DFT results

Compound & Space group & Theory & Density of states within about 0.4 eV of the Fermi level [states/eV per atom] \\
\hline
TaW₃S₄Se₄ & Imm2 & LDA & 0.291 \\
intermetallic Ba₅Ag & P4/mmm & r2SCAN+SOC & 1.349 \\